Computed values

compound & space group & method & elastic constant C$_{44}$ [GPa] & elastic constant C$_{55}$ [GPa] & elastic constant C$_{66}$ [GPa] & elastic constant C$_{15}$ [GPa] & elastic constant C$_{25}$ [GPa] & elastic constant C$_{35}$ [GPa] \\
\hline
Y4As2PS & P2/m & r2SCAN meta-GGA & 74.2 & 74.8 & 61.6 & -20.3 & 18.8 & -0.2 \\